{"compound": "ZrBa2Se4", "space_group": "I4/mmm", "method": "r2SCAN+rVV10", "bulk over shear modulus": 2.05, "longitudinal sound speed [km/s]": 4.12, "transverse sound speed [km/s]": 2.24, "mean sound speed [km/s]": 2.50, "Debye temperature [K]": 236, "minimum lattice thermal conductivity [W/(m K)]": 0.48}
{"compound": "Ti3Ni4As4", "space_group": "Pm", "method": "r2SCAN", "remark": "metallic, and in good metals electrons carry most of the heat", "bulk over shear modulus": 2.03, "longitudinal sound speed [km/s]": 5.97, "transverse sound speed [km/s]": 3.26, "mean sound speed [km/s]": 3.63, "Debye temperature [K]": 444, "minimum lattice thermal conductivity [W/(m K)]": 1.2}
{"compound": "TiYF7", "space_group": "P2_1/c", "method": "r2SCAN", "bulk over shear modulus": 1.50, "longitudinal sound speed [km/s]": 5.45, "transverse sound speed [km/s]": 3.24, "mean sound speed [km/s]": 3.59, "Debye temperature [K]": 446, "minimum lattice thermal conductivity [W/(m K)]": 1.2}
{"compound": "PtRhMg6", "space_group": "I4/mmm", "method": "r2SCAN", "remark": "metallic, and in good metals electrons carry most of the heat", "bulk over shear modulus": 1.72, "longitudinal sound speed [km/s]": 4.59, "transverse sound speed [km/s]": 2.62, "mean sound speed [km/s]": 2.92, "Debye temperature [K]": 327, "minimum lattice thermal conductivity [W/(m K)]": 0.78}
{"compound": "Zn4Ag3MgSr2", "space_group": "P-4m2", "method": "r2SCAN", "remark": "metallic, and in good metals electrons carry most of the heat", "bulk over shear modulus": 3.54, "longitudinal sound speed [km/s]": 3.47, "transverse sound speed [km/s]": 1.57, "mean sound speed [km/s]": 1.77, "Debye temperature [K]": 188, "minimum lattice thermal conductivity [W/(m K)]": 0.47}
{"compound": "Mg5Rh2", "space_group": "P63/mmc", "method": "r2SCAN", "remark": "metallic, and in good metals electrons carry most of the heat", "bulk over shear modulus": 2.25, "longitudinal sound speed [km/s]": 5.34, "transverse sound speed [km/s]": 2.82, "mean sound speed [km/s]": 3.15, "Debye temperature [K]": 358, "minimum lattice thermal conductivity [W/(m K)]": 0.89}
{"compound": "Y5Ru4Rh", "space_group": "P4/mmm", "method": "r2SCAN", "remark": "metallic, and in good metals electrons carry most of the heat", "bulk over shear modulus": 2.38, "longitudinal sound speed [km/s]": 4.79, "transverse sound speed [km/s]": 2.48, "mean sound speed [km/s]": 2.78, "Debye temperature [K]": 307, "minimum lattice thermal conductivity [W/(m K)]": 0.75}
{"compound": "SrTeS3", "space_group": "Pna2_1", "method": "r2SCAN+rVV10", "bulk over shear modulus": 2.25, "longitudinal sound speed [km/s]": 3.63, "transverse sound speed [km/s]": 1.92, "mean sound speed [km/s]": 2.14, "Debye temperature [K]": 214, "minimum lattice thermal conductivity [W/(m K)]": 0.47}
{"compound": "Bi12InRh4", "space_group": "Im-3", "method": "r2SCAN+rVV10", "remark": "metallic, and in good metals electrons carry most of the heat", "bulk over shear modulus": 2.21, "longitudinal sound speed [km/s]": 3.47, "transverse sound speed [km/s]": 1.84, "mean sound speed [km/s]": 2.06, "Debye temperature [K]": 205, "minimum lattice thermal conductivity [W/(m K)]": 0.44}
{"compound": "NiPt5Cu4", "space_group": "P4/mmm", "method": "r2SCAN", "remark": "metallic, and in good metals electrons carry most of the heat", "bulk over shear modulus": 3.01, "longitudinal sound speed [km/s]": 4.45, "transverse sound speed [km/s]": 2.13, "mean sound speed [km/s]": 2.40, "Debye temperature [K]": 301, "minimum lattice thermal conductivity [W/(m K)]": 0.86}
{"compound": "TaPd9Al2", "space_group": "P4/mmm", "method": "r2SCAN", "remark": "metallic, and in good metals electrons carry most of the heat", "bulk over shear modulus": 2.52, "longitudinal sound speed [km/s]": 5.12, "transverse sound speed [km/s]": 2.61, "mean sound speed [km/s]": 2.92, "Debye temperature [K]": 354, "minimum lattice thermal conductivity [W/(m K)]": 0.96}
{"compound": "LaPt5Ga2", "space_group": "Immm", "method": "r2SCAN", "remark": "metallic, and in good metals electrons carry most of the heat", "bulk over shear modulus": 2.89, "longitudinal sound speed [km/s]": 4.10, "transverse sound speed [km/s]": 2.00, "mean sound speed [km/s]": 2.24, "Debye temperature [K]": 256, "minimum lattice thermal conductivity [W/(m K)]": 0.66}
{"compound": "Y3Gd5O12", "space_group": "I2_12_12_1", "method": "r2SCAN", "bulk over shear modulus": 2.35, "longitudinal sound speed [km/s]": 5.80, "transverse sound speed [km/s]": 3.02, "mean sound speed [km/s]": 3.38, "Debye temperature [K]": 404, "minimum lattice thermal conductivity [W/(m K)]": 1.1}
{"compound": "Sn3In4O12", "space_group": "P-1", "method": "r2SCAN", "bulk over shear modulus": 2.61, "longitudinal sound speed [km/s]": 6.16, "transverse sound speed [km/s]": 3.10, "mean sound speed [km/s]": 3.48, "Debye temperature [K]": 450, "minimum lattice thermal conductivity [W/(m K)]": 1.3}
{"compound": "Ga6Ba4O12S", "space_group": "I-43m", "method": "r2SCAN", "bulk over shear modulus": 2.98, "longitudinal sound speed [km/s]": 5.12, "transverse sound speed [km/s]": 2.47, "mean sound speed [km/s]": 2.77, "Debye temperature [K]": 304, "minimum lattice thermal conductivity [W/(m K)]": 0.76}
{"compound": "post-perovskite PtCaO3", "method": "r2SCAN", "bulk over shear modulus": 2.11, "longitudinal sound speed [km/s]": 5.80, "transverse sound speed [km/s]": 3.13, "mean sound speed [km/s]": 3.49, "Debye temperature [K]": 461, "minimum lattice thermal conductivity [W/(m K)]": 1.3}